Calculated properties

HSE06 on r2SCAN geometries run on amorphous indium gallium oxide with an atomic In:Ga ratio of 1:5, Ga atom (bonded to 4 O; 3.39 Å from the defect) at an O vacancy (charge 0; the missing O was bonded to 3 Ga; nearest metals Ga at 1.4 Å, Ga at 1.8 Å, Ga at 2.2 Å, Ga at 3.4 Å and Ga at 3.4 Å) (remark: such values missed their lab check; a learned potential made the glass) finished: quadrupole coupling C_Q of ⁷¹Ga = 17.9 MHz
LAK on r2SCAN geometries run on amorphous gallium zinc oxide with an atomic Ga:Zn ratio of 5:1, Ga atom (bonded to 4 O; 3.90 Å from the defect) at an O vacancy (charge 0; the missing O was bonded to 3 Ga; nearest metals Ga at 1.3 Å, Ga at 1.4 Å, Ga at 3.0 Å, Ga at 3.2 Å and Ga at 3.5 Å) (remark: such values missed their lab check; a learned potential made the glass; includes a lasting rearrangement of the glass) finished: quadrupole coupling C_Q of ⁷¹Ga = -11.8 MHz